First-principles data

Calculations on the reaction MoOF4 → MoOF3* + F* on amorphous WO3 with 4.1 OH per nm² (a model of tungsten's native oxide) (1.46 nm² cell, gas at 10 Pa) with transition-state theory on rev-vdW-DF2//r²SCAN+rVV10 (remark: this method missed its lab check on sticking probabilities; one patch of a glass that a learned potential made; other bonds change too; the product can fall back, so it assumes a further step that takes 1 s; with estimated vibrations) yield a log10 of the net rate per site in s⁻¹, ignoring competing reactions (150 °C) of -7.0, a log10 of the net rate per site in s⁻¹, ignoring competing reactions (250 °C) of -8.2, a log10 of the net rate per site in s⁻¹, ignoring competing reactions (350 °C) of -9.0 and a log10 of the net rate per site in s⁻¹, ignoring competing reactions (450 °C) of -9.5. Calculations on C11b CuZr2 (relaxed using the r2SCAN functional) with HSE (remark: the lattice has imaginary phonons at 295 K in one or more functionals) yield a ballistic conductance per area (across the (001) plane) of 0.310 ×10¹⁵ S/m², a ballistic conductance per area (across the (100) plane) of 0.490 ×10¹⁵ S/m², a ballistic conductance per area (across the (110) plane) of 0.472 ×10¹⁵ S/m², a ballistic conductance per area (across the (101) plane) of 0.480 ×10¹⁵ S/m² and a ballistic conductance per area (across the (111) plane) of 0.471 ×10¹⁵ S/m². With r²SCAN, we obtain for an O atom (bonded to 1 In, 1 Ga and 1 Zn; 2.60 Å from the defect) at interstitial H (charge -1; as H on metal; nearest metals In at 1.9 Å, Ga at 2.0 Å, Ga at 2.1 Å, Ga at 2.8 Å and Zn at 3.4 Å) in amorphous In-Ga-Zn-O (In:Ga:Zn = 4:2:3) (remark: not checked against measurements; a learned potential made the glass; usually not the lowest form at this charge; without the cell's charged background, about 0.2 eV higher per unit of positive charge; with the core hole its sign may differ) an initial-state O 1s binding-energy shift (relative to its element's mean in the defect-free film) of 0.04 eV and an initial-state O 1s binding-energy shift (relative to the same atom without the defect) of -0.10 eV. Calculations on O-site H (H_O) in a low-density amorphous InGaZnO4 model (4.75 g/cm³) (+1 charge state, H–In and H–Zn bond lengths 1.78 and 1.81 Å, shortest H···O distance 2.40 Å) with r²SCAN (remark: a learned potential made the glass; this method's wavenumbers just missed their lab check) yield a highest harmonic wavenumber of H of 1608 cm-1 and a Bader charge of H of -0.40 e. Calculations on the reaction HfCp(NMe2)3 → Hf(C5H5)(NMe2)2* + NMe2* (HfCp(NMe2)3 = (cyclopentadienyl)tris(dimethylamido)hafnium) at a full inhibitor layer of HCOOH (bound by HCOOH → CHO2* + ½ H2; 7.6 per nm²), less one molecule per cell, on bare Ru(0001) (1.57 nm² cell, gas at 10 Pa) with transition-state theory on r²SCAN+rVV10 (remark: not checked against measurements; an unconfirmed saddle; the inhibitors move aside, over an unknown barrier; with estimated vibrations) yield a log10 of the net rate per site in s⁻¹, ignoring competing reactions (150 °C) of -17.2, a log10 of the net rate per site in s⁻¹, ignoring competing reactions (250 °C) of -15.3 and a log10 of the net rate per site in s⁻¹, ignoring competing reactions (350 °C) of -13.9. Calculations on gaseous IrBr(CO)2 (name: bromodicarbonyliridium) with B2GP-PLYP-D3(BJ)//ωB97X-D3(BJ) (remark: not checked against measurements) yield a vertical ionization energy of 9.63 eV, an adiabatic ionization energy of 9.48 eV, a vertical electron affinity of 1.74 eV, an adiabatic electron affinity of 2.22 eV and an anion vertical detachment energy of 2.74 eV. With PBE0-D3(BJ)//ωB97X-D3(BJ), we obtain for the F⁻ + Hf(OH)2⁺ ion-pair channel of gas-phase HfF(OH)2 under electron impact (remark: not checked against measurements) a thermochemical threshold energy at 0 K of 9.87 eV. Calculations on an O atom (neighbours Ga at 1.87 Å (which has 4 O), Ga at 1.87 Å (4 O), Ga at 1.88 Å (4 O)) in amorphous In-Ga-Zn-O (In:Ga:Zn = 1:3:2) (defect-free, melt-quenched sample 4) with LAK ΔSCF on r²SCAN geometries (remark: not checked against measurements; a learned potential made the glass) yield a core-level O 1s binding-energy shift (relative to its element's mean in the defect-free film) of 0.76 eV. Calculations on interstitial Mo in ferroelectric LiTaO3 [R3c] with HSE (remark: a lower state may be missing; the guest may have taken a host atom's site; this method missed its lab check on levels) yield an emission width at 300 K (electron capture at charge +5) of 0.74 eV. With r²SCAN-D4/SMD//B3LYP-D4 with no outer waters, we obtain for the aqueous conversion of [TiO(H2O)5]²⁺ (octahedral, singlet) to [TiO(H2O)6]²⁺ (pentagonal bipyramidal, singlet) (balanced by liquid water) (remark: not checked against measurements) a standard Gibbs energy change at 25 °C of 27.1 kJ/mol. Calculations on H loss from cyclo[CH(O)CH2CHCHCHCH2CH2CH]* to the surface, giving cyclo[CH(O)CH2CHCHCHCHCH2CH]* + H*, on Cu(111) with RPBE//rev-vdW-DF2 yield an activation barrier from the adsorbed reactant of 0.79 eV. With rev-vdW-DF2//r²SCAN+rVV10, we obtain for the reaction Ru(chd)(CO)3 → C9H7O3Ru* + H* (by C-H scission, on the surface's metal atoms; Ru(chd)(CO)3 = tricarbonyl(1,3-cyclohexadiene)ruthenium) at a full inhibitor layer of bis(dimethylamino)dimethylsilane (bound by SiMe2(NMe2)2 → SiC4H12N* + C2H6N*; 1.1 per nm²), less one molecule per cell, on bare TiN(100) (1.78 nm² cell) (remark: not checked against measurements; other bonds change too) a reaction energy (from the separated reactants to the adsorbed products) of 0.01 eV. Calculations on a surface Si atom (bonded to O and 2 C, and to O of the adsorbate; 1.4 Å below the adsorbate-free surface's top heavy atom) beside reacted RuO4 (turned into CH3O4Ru (with CH3 from the slab, on Si)) on TMS-functionalized α-cristobalite SiO2(101) with 2.4 O-TMS and 2.4 OH per nm² (at a coverage of 0.61/nm²) with PBEsol ΔSCF on r²SCAN+rVV10 geometries (remark: its lab check passed, but had no case like this; one of several forms of this termination; other products may be lower) yield a core-level Si 2p3/2 binding energy (from the vacuum level of the adsorbate-free surface, calibrated to one measured line) of 106.35 eV and a core-level Si 2p3/2 binding-energy shift (relative to the substrate's own line) of -1.23 eV. Calculations on the initial uptake of (ethylcyclopentadienyl)(pyrrolyl)ruthenium with no inhibitor on TiN(111) having a complete layer of O at the next N positions with H on one O in three, as against amorphous SiO2 with 4.1 OH/nm² (precursor gas at 10 Pa) with transition-state theory on optB88-vdW//r²SCAN+rVV10 (no better than guessing on published processes) (remark: r2SCAN+rVV10 missed its lab check on sticking probabilities; first steps on ideal surfaces, not a film's selectivity; one patch of a glass that a learned potential made; the slab has a lower form; this approach missed its lab check on selectivity; uptake on SiO2 is rough; uptake on oxidised TiN may be too high) yield a log10 of the uptake rate on oxidised TiN over that on SiO2 (350 °C) of -3.5. With transition-state theory on rev-vdW-DF2//r²SCAN+rVV10, we obtain for the reaction N-H* + MoCl5 → N-MoCl4* + HCl at a full inhibitor layer of benzenethiol (bound by PhSH + NH2* → C6H5S* + NH3; 3.4 per nm²), less one molecule per cell, on NH2/NH-terminated amorphous Si3N4 (4.3 NH2/nm², 4.3 NH/nm²) (1.16 nm² supercell, gas pressure 10 Pa) (remark: not checked against measurements; from a constrained structure, not a true saddle; its edge-sharing tetrahedra may be unusually reactive; one patch of a glass that a learned potential made; the slab has a lower form; with estimated vibrations) a Arrhenius activation energy of the reaction from the adsorbed state (400 °C) of 0.50 eV, a log10 of the rate constant of the reaction from the adsorbed state in s⁻¹ (400 °C) of 9.4 and a log10 of the reaction probability per collision (400 °C) of -1.6. Calculations on an ordered monolayer of the alcohol C8H18O (R-OH → RO* + H*, R = octyl, H* on a surface anion) on bare (-111) surface of the monoclinic polymorph of HfO2 with rev-vdW-DF2 (remark: not checked against measurements; a small difference, which magnifies errors; at one density or more, protons moved, so the layer isn't quite the equation's product) yield a reaction energy per added molecule (on going from 2.29 to 4.58 per nm², negative if favourable) of -1.7 eV. With LAK on r²SCAN geometries, we obtain for an O atom (bonded to 4 In; 3.03 Å from the defect) at interstitial H (charge -1; as a hydroxyl; nearest metals Zn at 2.3 Å, Ga at 2.4 Å, In at 2.6 Å, In at 2.6 Å and In at 2.9 Å) in amorphous In-Ga-Zn-O (In:Ga:Zn = 10:1:1) (remark: such values missed their lab check; a learned potential made the glass; it may ionize in a larger cell; metals trap two of the electrons, and in HSE06 such forms are almost never as stable as charge +1; includes a lasting rearrangement of the glass) a quadrupole coupling C_Q of ¹⁷O of 1.85 MHz. Calculations on gaseous nOctSH (name: 1-octanethiol) with r²SCAN-D4//ωB97X-D3(BJ) (remark: this method's mean absolute error is over its lab check's limit) yield a vertical ionization energy of 8.56 eV. With r²SCAN+rVV10, we obtain for the etch step (*Si)3SiH + HBr(g) → (*Si)2SiHBr + *SiH (HBr breaking the Si-Si back bond) on Si(111), with one H on each top Si atom (1.15 nm² cell) a length of the new Si-Br bond in the product of 2.26 Å and a length of the new Si-H bond in the product of 1.49 Å. Calculations on an O atom (bonded to 2 Ga and 2 Zn at 1.81 to 2.33 Å) in amorphous In-Ga-Zn oxide (In:Ga:Zn = 1:2:1) (defect-free, quenched sample 1) with r²SCAN with semicore states (remark: such values missed their lab check; a learned potential made the glass) yield a quadrupole coupling C_Q of ¹⁷O of 2.86 MHz. Calculations on the transition state of the gas-phase silylation Ru(Me-amd)2(CO)2 + Si2H6 → Ru(Me-amd)(SiH3)(CO)2 + SiH3N(C(CH3)(NCH3))(CH3) (singlet path; Me-amd: N,N'-dimethylacetamidinate) with ωB97X-D3(BJ) yield a Ru-N distance (breaking bond) of 2.07 Å, a Ru-N Mayer bond order (breaking bond) of 0.60, a Si-Si distance (breaking bond) of 2.36 Å, a Si-Si Mayer bond order (breaking bond) of 0.90, a Ru-Si distance (forming bond) of 3.20 Å and a Ru-Si Mayer bond order (forming bond) of 0.14. Calculations on the conversion of N2H4* + Cl* to NH2NH* + HCl* on the N termination of ε-TaN(10-11) with harmonic transition-state theory on r²SCAN+rVV10//rev-vdW-DF2 (remark: the same calculation in rev-vdW-DF2 missed its lab check on barriers; probably too high; only an estimate, as no saddle converged; a reactant or product has no intact minimum) yield a log10 of the forward rate constant in s⁻¹ (200 °C, per site at unit coverages) of -5.0, a log10 of the forward rate constant in s⁻¹ (300 °C, per site at unit coverages) of -1.4 and a log10 of the forward rate constant in s⁻¹ (400 °C, per site at unit coverages) of 1.1. With r²SCAN+rVV10, we obtain for the reaction Hf(NMe2)4 → C8H23HfN4* + H* (by C-H scission; Hf(NMe2)4 = tetrakis(dimethylamido)hafnium) at a full inhibitor layer of chlorotrimethylsilane (bound by SiMe3Cl → SiC3H9* + Cl*; 2.0 per nm²) on bare (110) face of tungsten (A = 1.48 nm² per cell) (remark: the inhibitors move aside, over an unknown barrier) a reacting C-H distance at the transition state of 1.75 Å, a reacting H-W distance at the transition state of 1.91 Å and a reacting C-W distance at the transition state of 3.05 Å. With rev-vdW-DF2//r²SCAN+rVV10, we obtain for the reaction Sc* + 3 F* + 2 NH3(g) → Sc vacancy + ScF3(NH3)2(g) at a top Sc atom (originally bonded to 5 F) on ScF3(100) at its fivefold site (1.62 nm² cell) (remark: not checked against measurements; the vacancy's form may be peculiar to r2SCAN+rVV10) an overall reaction energy per atom removed of 2.66 eV.